Task: estimate the r²SCAN result for an O atom (bonded to 1 In and 2 Zn at 1.87 to 2.00 Å) in amorphous indium zinc oxide with an atomic In:Zn ratio of 1:1 (quenched structure 1, no defects) (remark: such values missed their lab check; a learned potential made the glass).
Answer: ¹⁷O NMR quadrupolar coupling parameter C_Q 4.29 MHz and quadrupolar asymmetry 0.54